Simulation summary

We ran ωB97M-V/SMD//B3LYP-D4 on the cleavage of the Si–Sn bond by aqueous OH⁻ in the SiH₂(OH)-SnH₃ cluster model of SiGeSn (associative pathway, 3 additional explicit waters, etchant concentration 1 mol/L) (remark: this method missed its lab check) and found that its electronic energy of the reactant complex relative to the separated reactants is -76.7 kJ/mol, its electronic energy of the first transition state relative to the separated reactants (Si-O forms and H transfer) is -33.1 kJ/mol, its electronic energy of the first intermediate relative to the separated reactants (adduct) is -63.9 kJ/mol, its electronic energy of the second transition state relative to the separated reactants (Si-Sn breaks) is -57.4 kJ/mol, its electronic energy of the second intermediate relative to the separated reactants (with the bond broken and a new group on the center) is -137.1 kJ/mol and its electronic energy of the third transition state relative to the separated reactants (H transfer) is -81.0 kJ/mol.

We ran r2SCAN-D4//ωB97X-D3(BJ) on gaseous SiH2 (name: silylene) and found that its adiabatic ionization energy is 8.87 eV.

When solid Ti(mmp)2(OtBu)2 (molecular crystal, space group P212121, 4 formula units per primitive cell, hypothetical packing copied from the Hf analogue, an ordered model of a disordered crystal) is calculated with PBE0-D4//rev-vdW-DF2 (remark: the same calculation in rev-vdW-DF2 missed its lab check on differences between like compounds), the static sublimation energy (no vibrations) is 103.5 kJ/mol, the sublimation enthalpy at 298 K (estimated as the static energy minus 2RT) is 98.5 kJ/mol and the D4 dispersion part of the static sublimation energy is 126.4 kJ/mol.

When an F atom (bonded to Si of the surface; one of 2 alike) of reacted F2 (split into 2 × F (on Si)) on H/Si(111) (1 ML, one H on each top Si) (adsorbate coverage of 0.87 per nm²) is calculated with r2SCAN on r2SCAN+rVV10 geometries (remark: other products may be lower), the Bader charge of F (ground state) is -0.85 e, the Bader charge of F (with the core hole, counting its charge) is -0.05 e, the adsorbate's gain of Bader electrons with the core hole (which overstates the charge transfer) is 0.18 and the range of the initial-state F 1s shifts over the like atoms (highest less lowest) is 0.21 eV.

When the elementary step CH₃CH₂CHC* + * → CH₂CH₂CHC* + H* on Ir(211) is calculated with r2SCAN+rVV10//rev-vdW-DF2 (remark: not checked against measurements), the reaction energy (each species adsorbed separately) is -0.54 eV.

When the aqueous conversion of [Cu(HPO4)(H2O)4] (square pyramidal, doublet, ligand bound by 1 phosphoryl O, protonated at phosphoryl O) to [Cu(HPO4)(H2O)4] (octahedral, doublet, ligand bound by 2 phosphoryl O, protonated at phosphoryl O) (ligand, in any protonation state: phosphate) is calculated with LC-ωPBE-D3(BJ)/SMD//B3LYP-D4 with no outer waters (remark: not checked against measurements), the standard Gibbs energy change at 25 °C is 4.3 kJ/mol.

When a surface Si atom (bonded to 4 Ni and Si, and to O of the adsorbate; level with the adsorbate-free surface's top heavy atom) beside intact adsorbed W(CO)6 on NiSi(010) (clean surface, Pnma indexing, b = shortest axis) (adsorbate coverage of 0.89 per nm²) is calculated with r2SCAN+rVV10 (remark: the thin slab distorts; the surface is metastable, as it has a lower form; a bond of the surface opens), the shortest bond length Si-Ni is 2.24 Å, the longest bond length Si-Ni is 2.35 Å, the bond length Si-Si is 2.61 Å and the bond length Si-O (to the adsorbate) is 1.78 Å.

When La-doped tetragonal (P42/nmc) Hf₀.₅Zr₀.₅O₂ with La on 6.25% of cation sites and compensating vacancies on 1.56% of O sites (epitaxially strained to the (111) plane of the polar phase at 0% biaxial strain, in its own lowest-energy orientation, single Hf₁₅Zr₁₅La₂O₆₃ SQS) is calculated with r2SCAN+rVV10 (remark: not checked against measurements; the tetragonal cell is distorted, and is tetragonal only on average), the shortest edge of the pseudocubic cell is 5.109 Å, the middle edge of the pseudocubic cell is 5.119 Å and the longest edge of the pseudocubic cell is 5.222 Å.

We ran PBEsol on Kᵢ diffusion in alpha-quartz O₂Si (path: the lowest for long-range travel along one line, charge +1) (remark: depends on the cell's size; not checked against measurements) and found that its migration volume (positive if pressure raises the barrier) is 4.0 Å³, its slope of the migration barrier with tensile biaxial strain in the (001) plane is -24 meV/%, its slope of the migration barrier with tensile strain under uniaxial stress along [100] (minimum over orientations) is -54 meV/% and its slope of the migration barrier with tensile strain under uniaxial stress along [100] (maximum over orientations) is 21 meV/%.

When an In atom (bonded to 5 O at 2.03 to 2.34 Å) in In-Ga-Zn oxide (amorphous, 2:1:1 metal atomic ratio) (defect-free, melt-quenched sample 6) is calculated with HSE06 on r2SCAN geometries (remark: such values missed their lab check, which had only other elements; a learned potential made the glass), the quadrupole coupling C_Q of ¹¹⁵In is -359 MHz.

When the reaction Ru(tmm)(CO)3 → Ru(tmm)(CO)2* + CO (Ru(tmm)(CO)3 = tricarbonyl(trimethylenemethane)ruthenium) at a full inhibitor layer of butylphosphonic acid (bound by BuPO3H2 + OH* → PC4H10O3* + H2O; 1.4 per nm²), less one molecule per cell, on amorphous WO3 with 4.1 OH per nm² (a model of tungsten's native oxide) (1.46 nm² cell, gas at 10 Pa) is calculated with transition-state theory on rev-vdW-DF2//r2SCAN+rVV10 (remark: not checked against measurements; an unconfirmed saddle; one patch of a glass that a learned potential made; with estimated vibrations), the log10 of the net rate per site in s⁻¹, ignoring competing reactions (150 °C) is -12.9, the log10 of the net rate per site in s⁻¹, ignoring competing reactions (250 °C) is -10.6 and the log10 of the net rate per site in s⁻¹, ignoring competing reactions (350 °C) is -9.0.

When polar orthorhombic (Pca21) Hf0.5Zr0.5O2 with Al on 6.25% of the cation sites, Si on 3.12% of the cation sites and compensating vacancies on 1.56% of the O sites (stress-free, one quasi-random Zr15Hf14Al2SiO63 cell, single domain, axis 1 the long one and 3 along the polarization as counted from fluorite) is calculated with PBEsol (remark: not checked against measurements; uncertain, as one strain is very soft), the piezoelectric constant d33 is -3.3 pm/V, the piezoelectric constant d31 is -4.9 pm/V, the piezoelectric constant d32 is -2.1 pm/V, the piezoelectric constant d15 is -22.1 pm/V and the piezoelectric constant d24 is 12.0 pm/V.

We ran r2SCAN-D4//PBE0-D3(BJ) on the gas-phase reaction Y(iPrCp)3 → Y(iPrCp)2 + iPrCp (remark: not checked against measurements) and found that its bond dissociation enthalpy at 298 K is 377.5 kJ/mol.

When an ordered monolayer of the amine C6H7N (R-NH2 → RNH2*, R = phenyl) on pristine Ru(0001) (3.17 molecules per square nanometre, with 1 in the computational cell) is calculated with optB88-vdW on rev-vdW-DF2 geometries (remark: not checked against measurements; noisy by about 0.05 eV), the work function of the uncoated surface is 5.32 eV.

When gaseous Li(OH) (name: hydroxolithium) is calculated with r2SCAN-D4//ωB97X-D3(BJ) (remark: not checked against measurements), the vertical ionization energy is 9.10 eV, the adiabatic ionization energy is 8.61 eV and the vertical electron affinity is 0.22 eV.

When an isolated pair of neutral Ti and Ni atoms (lowest electronic state found, relative to the separate atoms) is calculated with scalar-relativistic Hartree-Fock (remark: not checked against measurements), the interaction energy (1.8 Å apart) is 4.983 eV.

We ran CCSD(T)//ωB97X-D3(BJ) on the gas-phase dissociative electron attachment e⁻ + CFBr2 → CBr2⁻ + F (remark: not checked against measurements) and found that its thermochemical threshold energy at 0 K is 2.20 eV.

When H interstitial in 1:2:1 (In:Ga:Zn) amorphous In-Ga-Zn oxide (EF − E_CBM = 0, Δμ = 0 with respect to ½H₂) is calculated with HISS (remark: a learned potential made the glass; not checked against measurements), the standard deviation over samples of the formation energy at the most stable site (charge +1) is 0.16 eV and the standard deviation over samples of the formation energy at the most stable site (charge -1, counting only the hydride at -1) is 0.33 eV.

We ran ωB97M-V//PBE0-D3(BJ) in PySCF on the gas-phase reaction MoF3 → MoF2 + F and found that its bond dissociation enthalpy at 298 K is 528.0 kJ/mol.

When cleavage on the (100) plane of In [I4/mmm] (body-centred tetragonal structure, cut between atomic planes 1.61 Å apart) is calculated with PBEsol on rescaled r2SCAN geometries (remark: not checked against measurements; in r2SCAN the structure is unstable, or nearly so, even before it's strained), the relaxed work of separation (both faces together, in the 1×1 cell) is 0.946 J/m², the rigid work of separation (both faces together, unrelaxed) is 0.983 J/m² and the peak traction (in rigid separation, estimated at r2SCAN's peak opening) is 4.99 GPa.

When N on an outer site of S in free-standing monolayer TiS3 is calculated with HSE06, the highest stable charge is 0.00 e and the lowest stable charge is -1 e.

When the elementary step *HF → *F + *H on the Al-terminated (110) surface of Al₃Ti is calculated with rev-vdW-DF2, the F-H distance in the transition state (breaking bond) is 1.11 Å, the magnitude of the transition state's imaginary frequency (rigid slab) is 530 cm-1, the net Bader charge on the adsorbate in the transition state is -0.53 e and the zero-point correction to the forward barrier is -0.10 eV.

When the reaction MoOCl4* + H2 → MoHCl4(OH)* on amorphous Ta2O5 with 4.7 OH per nm², carrying the product of MoCl5 → MoCl4* + Cl* (with one of the surface's O pulled off it and onto the Mo in the product's settled form) (1.27 nm² cell, gas at 10 Pa) is calculated with transition-state theory on rev-vdW-DF2//r2SCAN+rVV10 (remark: not checked against measurements; a higher saddle may lie on the way; one patch of a glass that a learned potential made; the precursor's own reaction is doubtful; the product can fall back, so it assumes a further step that takes 1 s; the reference surface relaxed to a lower form; the slab has a lower form; with estimated vibrations), the log10 of the net rate per site in s⁻¹, ignoring competing reactions (150 °C) is -23.0, the log10 of the net rate per site in s⁻¹, ignoring competing reactions (250 °C) is -20.9, the log10 of the net rate per site in s⁻¹, ignoring competing reactions (350 °C) is -19.4 and the log10 of the net rate per site in s⁻¹, ignoring competing reactions (450 °C) is -18.4.

We ran ωB97M-V/SMD//B3LYP-D4 with no outer waters on the aqueous [Ge(C₂H₄NO₂)(OH)₅]²⁻ ion (octahedral, singlet, ligand bound by 1 amine N; ligand, in any protonation state: glycinate) and found that its HOMO energy is -9.672 eV, its LUMO energy (may be a diffuse state) is 0.864 eV, its continuum solvation energy is -873.2 kJ/mol and its dipole moment (about the center of mass) is 10.18 D.

When O-deficient site (V_O) with 2 H added, close to the a-HfO₂/a-In₂O₃ interface (0.0 Å into the a-HfO₂ from interface 1) is calculated with r2SCAN (remark: one site in one model; one charge is only metastable; the glass itself may hold the carrier; the passivant doesn't stay bonded at the defect; a nearby site is lower; a lower state of another sort isn't counted; its depth differs with its charge; the same calculation in HSE06 missed its lab check), the transition level above valence band of amorphous In2O3 (+4/+2) is 1.69 eV.

When the reaction HfF₄(g) + e⁻ → HfF₃⁺(g) + F(g) + 2e⁻ is calculated with PBE0-D3(BJ)//ωB97X-D3(BJ) (remark: not checked against measurements), the thermochemical threshold energy at 0 K is 14.81 eV.

We ran ωB97M-V//r2SCAN+rVV10 on CH2 adsorbed on fluorinated α-Al2O3(0001), with 15.3 bridging F per nm² (coverage 0.73 per nm², intact) (remark: not checked against measurements; at best metastable, as a reacted form is lower in r2SCAN+rVV10; a bond of the surface opens) and found that its adsorption energy (negative if bound) is -0.47 eV.

When P adatom on a freestanding 2H-MoTe₂ monolayer is calculated with rev-vdW-DF2, the most stable charge with Fermi level in mid gap is 0.00 e.

When W on Hf's site in HfZrO4 [Pc] (net spin 2 μB at charge 0 and 3 μB at charge -1) is calculated with HISS (remark: such values missed their lab check), the relaxation energy (charge 0, from the geometry of charge -1) is 1.47 eV, the Huang Rhys factor (charge 0, from the geometry of charge -1) is 44, the effective phonon energy (charge 0, along the 0/-1 configuration coordinate) is 29 meV and the effective phonon energy (charge -1, along the 0/-1 configuration coordinate) is 24 meV.

When a nitrogen interstitial next to a hydrogen interstitial defect in aluminum nitride AlN (most stable geometry for each charge state) is calculated with DD-r2SCAN (remark: not checked against measurements), the relaxation volume (charge 0) is 11.7 Å³, the slope of the formation energy with tensile biaxial strain in the (001) plane (charge 0) is -171 meV/%, the slope of the formation energy with tensile strain under uniaxial stress along [100] (charge 0, minimum over orientations) is -87 meV/% and the slope of the formation energy with tensile strain under uniaxial stress along [100] (charge 0, maximum over orientations) is -17 meV/%.

When the Si-N cleavage reaction in silicon nitride wet etching by aqueous HF₂⁻ (model cluster Si(NH₂)(OH)₂-N(SiH₃)₂) (associative pathway, 3 additional explicit waters, etchant concentration 1 mol/L) is calculated with PBE0-D3(BJ)/SMD//B3LYP-D4 (remark: this method missed its lab check), the Gibbs energy of the reactant complex relative to the separated reactants (25 °C) is 4.3 kJ/mol, the Gibbs energy of the first transition state relative to the separated reactants (Si-F forms, 25 °C) is 41.6 kJ/mol, the Gibbs energy of the first intermediate relative to the separated reactants (adduct, 25 °C) is -5.1 kJ/mol, the Gibbs energy of the second transition state relative to the separated reactants (Si-F forms, 25 °C) is 27.3 kJ/mol, the Gibbs energy of the second intermediate relative to the separated reactants (adduct, 25 °C) is -10.9 kJ/mol and the Gibbs energy of the third intermediate relative to the separated reactants (adduct, 25 °C) is 41.8 kJ/mol.

We ran r2SCAN + Boltzmann transport with a constant mean free path on the iridium palladium boride IrPdB [Fdd2] (at the r2SCAN equilibrium geometry, lattice constants ordered c < a < b) (remark: this method missed its lab check; the bands' parts of the mean Hall coefficient nearly cancel, so unequal scattering could change even its sign) and found that its apparent carrier density from the size of the mean Hall coefficient at 295 K is 4.01 ×10²² cm⁻³ and its Hall mobility at 295 K per nm of mean free path is 0.928 cm²/(V s).